DFT results

| formula | symmetry | system | method | remark | specific surface energy [J m-2] |
|---|---|---|---|---|---|
| Pd3Al4Ge (0001) surface | R-3m | - | DFT-r2SCAN | - | 1.22 |
| Hf3Zr2Hg4C4 (0001) surface | R-3m | - | DFT-r2SCAN | - | 0.39 |
| LiCa7Te8F48 | I4mm | (001) surface | DFT-r2SCAN | may be polar | 0.20 |
| KGaTe2 (301) surface | I4/mcm | - | DFT-r2SCAN | - | 0.25 |
| CdSiAsP (110) surface | I212121 | - | r²SCAN+rVV10 | - | 0.85 |
| Ba4Sb2Te (102) surface | Pnma | - | r²SCAN+rVV10 | - | 0.55 |
| CdAl2SiP4 (100) surface | Pc | - | r²SCAN+rVV10 | may be polar | 1.03 |
| Ta2ReZn (331) surface | Fm-3m | - | DFT-PBEsol | - | 2.28 |